We ran RPBE ΔSCF on r2SCAN+rVV10 geometries on a surface Co atom (bonded to H and 9 Co; 0.1 Å above the adsorbate-free surface's top heavy atom) beside intact adsorbed SiH(NMe2)3 on pristine Co(0001) (surface coverage 1.19 nm⁻²) (remark: its lab check passed, but had no case like this; its calibration, in a metal, may not carry over; at best metastable, as a reacted form is lower; about the mean of a spin-split line) and found that its Co 2p3/2 binding energy (referenced to the Fermi level, calibrated to one measured line) is 778.16 eV.